DFT results

DFT (LDA) gives ZrNi4Ge2 (P42/mnm) a shear modulus of 80 GPa and a modulus of elasticity of 213 GPa. r2SCAN+U gives scandium molybdate (Pbcn) a heat of formation of -2.57 eV/atom. DFT-r2SCAN predicts that Nb2Co2Sn (P4/mbm) has a heat of formation of -0.09 eV/atom. r2SCAN+rVV10 gives the (12-30) surface of Ba3HfSnSe4S3 (P63) a surface formation energy of 0.58 J/m^2.